Pd2ZnSi [Fm-3m] by r²SCAN -> volume 13.8 Å³/atom
V2B5 [Fmmm], no spin by r²SCAN -> volume 7.7 Å³/atom